Simulation summary

Q: What does HSE06 on r2SCAN geometries give for an In atom (bonded to 6 O; 3.50 Å from the defect) at an O vacancy (charge 0; the missing O was bonded to 4 In; nearest metals In at 1.8 Å, In at 2.1 Å, In at 2.2 Å, In at 2.8 Å and In at 3.5 Å) in amorphous 4:1:1 indium-gallium-zinc oxide (remark: such values missed their lab check, which had only other elements; a learned potential made the glass; includes a lasting rearrangement of the glass; the sign means little, as η is near 1)?
A: The C_Q (e²qQ/h) of ¹¹⁵In is 245 MHz.

Q: What does HSE06 on r2SCAN geometries give for an In atom (bonded to 5 O; to 6 O without the defect; 2.36 Å from the defect) at an O vacancy (charge 0; the missing O was bonded to 3 In; nearest metals In at 1.6 Å, In at 2.0 Å, In at 2.4 Å, Zn at 3.1 Å and In at 3.5 Å) in amorphous oxide of In and Zn in the atomic ratio 2:1 (remark: such values missed their lab check, which had only other elements; a learned potential made the glass)?
A: The C_Q (e²qQ/h) of ¹¹⁵In is -242 MHz.

Q: What does r2SCAN meta-GGA give for an In atom (bonded to 5 O; to 6 O without the defect; 3.32 Å from the defect) at an O vacancy (charge 0; the missing O was bonded to 1 In and 2 Ga; nearest metals In at 1.7 Å, Ga at 1.8 Å, Ga at 2.8 Å, Ga at 3.1 Å and In at 3.3 Å) in amorphous oxide of In and Ga in the atomic ratio 1:2 (remark: such values missed their lab check, which had only other elements; a learned potential made the glass; includes a lasting rearrangement of the glass)?
A: The C_Q (e²qQ/h) of ¹¹⁵In is 163 MHz and the EFG asymmetry parameter η is 0.38.

Task: estimate the r2SCAN meta-GGA result for an In atom (with a share of the trapped electrons; neighbours O at 2.16, 2.20, 2.24, 2.32 and 2.55 Å; nearest metal In at 2.94 Å; 1.67 Å from the defect) at an O vacancy with one H 2.4 Å away (charge -1; as H on metal; the missing O was bonded to 1 In, 1 Ga and 2 Zn; the metals nearest to the vacant site are In at 1.7 Å, In at 1.9 Å, Ga at 2.5 Å, In at 2.5 Å and In at 3.4 Å) in amorphous 3:2:1 indium-gallium-zinc oxide (remark: such values missed their lab check, which had only other elements; a learned potential made the glass; it may ionize in a larger cell; metals trap two of the electrons, and in HSE06 such forms are almost never as stable as charge +1).
Answer: C_Q (e²qQ/h) of ¹¹⁵In 154 MHz and EFG asymmetry parameter η 0.71

Task: estimate the HSE06 on r2SCAN geometries result for an In atom (bonded to 6 O; 3.33 Å from the defect) at an O vacancy holding one H (charge +1; as H on metal; the missing O was bonded to 2 In and 2 Zn; nearest metals Zn at 1.9 Å, In at 2.1 Å, In at 2.2 Å, Zn at 2.3 Å and Zn at 3.0 Å) in amorphous oxide of In and Zn in the atomic ratio 1:1 (remark: such values missed their lab check, which had only other elements; a learned potential made the glass).
Answer: C_Q (e²qQ/h) of ¹¹⁵In 252 MHz

Task: estimate the HSE06 on r2SCAN geometries result for an In atom (bonded to 5 O; 3.81 Å from the defect) at an O vacancy holding one H (charge +1; as H on metal; the missing O was bonded to 1 In and 2 Ga; nearest metals Ga at 1.9 Å, Ga at 1.9 Å, In at 2.4 Å, In at 3.4 Å and Ga at 3.5 Å) in amorphous oxide of In and Ga in the atomic ratio 1:1 (remark: such values missed their lab check, which had only other elements; a learned potential made the glass).
Answer: C_Q (e²qQ/h) of ¹¹⁵In 218 MHz

Q: What does r2SCAN meta-GGA give for an In atom (bonded to 6 O at 2.06 to 2.37 Å) in amorphous 10:1:1 indium-gallium-zinc oxide (pristine structure from quench run 5) (remark: such values missed their lab check, which had only other elements; a learned potential made the glass)?
A: The C_Q (e²qQ/h) of ¹¹⁵In is 358 MHz and the EFG asymmetry parameter η is 0.23.

Task: estimate the LAK on r2SCAN geometries result for an In atom (bonded to 6 O; 3.20 Å from the defect) at an O vacancy with one H 2.7 Å away (charge -1; as H on metal; the missing O was bonded to 1 In and 3 Zn; the metals nearest to the vacant site are In at 1.4 Å, Zn at 2.2 Å, Zn at 2.4 Å, Zn at 3.0 Å and In at 3.2 Å) in amorphous InGaZnO$_4$ (remark: such values missed their lab check, which had only other elements; a learned potential made the glass; metals trap two of the electrons, and in HSE06 such forms are almost never as stable as charge +1; includes a lasting rearrangement of the glass).
Answer: C_Q (e²qQ/h) of ¹¹⁵In -116 MHz

Q: What does HSE06 on r2SCAN geometries give for an In atom (bonded to 5 O at 2.09 to 2.28 Å) in amorphous oxide of In and Zn in the atomic ratio 1:3 (pristine structure from quench run 6) (remark: such values missed their lab check, which had only other elements; a learned potential made the glass)?
A: The C_Q (e²qQ/h) of ¹¹⁵In is -163 MHz.

Task: estimate the r2SCAN meta-GGA result for an In atom (bonded to 6 O at 2.06 to 2.47 Å) in amorphous In-Ga-Zn oxide (In:Ga:Zn = 2:1:3) (defect-free, quenched sample 6) (remark: such values missed their lab check, which had only other elements; a learned potential made the glass; the sign means little, as η is near 1).
Answer: C_Q (e²qQ/h) of ¹¹⁵In 360 MHz and EFG asymmetry parameter η 0.94

Q: What does HSE06 on r2SCAN geometries give for an In atom (bonded to 5 O; 2.63 Å from the defect) at interstitial H (charge +1; as a hydroxyl; nearest metals Ga at 2.4 Å, In at 2.6 Å, Ga at 2.7 Å, Zn at 2.9 Å and Ga at 3.2 Å) in amorphous 1:3:2 indium-gallium-zinc oxide (remark: such values missed their lab check, which had only other elements; a learned potential made the glass)?
A: The C_Q (e²qQ/h) of ¹¹⁵In is -367 MHz.

Task: estimate the HSE06 on r2SCAN geometries result for an In atom (bonded to 6 O; 3.81 Å from the defect) at interstitial H (charge -1; as H on metal; nearest metals Zn at 1.7 Å, Zn at 2.0 Å, In at 2.0 Å, In at 2.8 Å and Zn at 3.3 Å) in amorphous In-Zn oxide (In:Zn = 1:2) (remark: such values missed their lab check, which had only other elements; a learned potential made the glass; it may ionize in a larger cell; usually not the lowest form at this charge).
Answer: C_Q (e²qQ/h) of ¹¹⁵In -131 MHz

Q: What does LAK on r2SCAN geometries give for an In atom (bonded to 5 O; 2.46 Å from the defect) at interstitial H (charge +1; as a hydroxyl; nearest metals Zn at 2.2 Å, In at 2.5 Å, Zn at 2.5 Å, In at 2.5 Å and In at 2.6 Å) in amorphous 5:1:6 indium-gallium-zinc oxide (remark: such values missed their lab check, which had only other elements; a learned potential made the glass)?
A: The C_Q (e²qQ/h) of ¹¹⁵In is -160 MHz.

Q: What does r2SCAN meta-GGA give for an In atom (with a share of the trapped electrons; neighbours O at 2.28, 2.30, 2.30 and 2.45 Å; nearest metal Zn at 3.21 Å; 1.8 Å from the defect) at an O vacancy with one H 2.1 Å away (charge -1; as H on metal; the missing O was bonded to 3 In; the metals nearest to the vacant site are In at 1.8 Å, In at 2.1 Å, In at 2.5 Å, In at 3.7 Å and In at 3.7 Å) in amorphous 3:1:2 indium-gallium-zinc oxide (remark: such values missed their lab check, which had only other elements; a learned potential made the glass; the structure isn't a minimum in HSE06; it may ionize in a larger cell; metals trap two of the electrons, and in HSE06 such forms are almost never as stable as charge +1)?
A: The C_Q (e²qQ/h) of ¹¹⁵In is -201 MHz and the EFG asymmetry parameter η is 0.81.

Q: What does r2SCAN meta-GGA give for an In atom (bonded to 5 O at 2.09 to 2.17 Å) in amorphous oxide of In and Zn in the atomic ratio 5:1 (pristine structure from quench run 7) (remark: such values missed their lab check, which had only other elements; a learned potential made the glass)?
A: The C_Q (e²qQ/h) of ¹¹⁵In is 211 MHz and the EFG asymmetry parameter η is 0.83.

Task: estimate the HSE06 on r2SCAN geometries result for an In atom (with a share of the trapped electrons; neighbours O at 2.12, 2.19, 2.21, 2.27 and 2.34 Å; nearest metal In at 2.93 Å; 2.08 Å from the defect) at an O vacancy (charge 0; the missing O was bonded to 3 In and 1 Zn; nearest metals In at 2.0 Å, In at 2.1 Å, Zn at 2.5 Å, In at 2.7 Å and Zn at 2.9 Å) in amorphous 3:1:1 indium-gallium-zinc oxide (remark: such values missed their lab check, which had only other elements; a learned potential made the glass; it may ionize in a larger cell).
Answer: C_Q (e²qQ/h) of ¹¹⁵In -154 MHz and EFG asymmetry parameter η 0.11